## monoclinic HfO2 (space group P21/c, no. 14), ruthenium substituting for hafnium, net spin 1 μB at charge -3 and 0 μB at charge -4, in a metastable form at charge -3
DD-r²SCAN results
remark: one charge is never the lowest (negative U)
(4−/3−) charge transition level above the VBM: 5.36 eV
(4−/3−) charge transition level below the CBM: 1.22 eV